Computed values

When MgHgGe2P4 in I-4, No. 82 (bands: hse06, direction: fastest, kelvin: 300, field: 100, length: 50, height: 0.28) is calculated with ensemble Monte Carlo (on r2SCAN's valleys corrected by HSE06, with an input set by hand) (remark: with an input chosen by hand), the electron peak velocity v_peak is 1.76 10⁷ cm/s, the field required for 90% of maximum electron velocity is 10 kV/cm, the electron drift velocity reduction from E_peak to 2E_peak is 17 %, the electron drift velocity at 100 kV/cm is 0.84 10⁷ cm/s, the mean electron energy ⟨E⟩ (F = 100 kV/cm) is 0.566 eV and the average electron velocity over the first 50 nm at 100 kV/cm is 3.97 10⁷ cm/s. When CsSrSiO3(OH) in P2_1, No. 4 is calculated with r2SCANh, the ε_s is 7.5.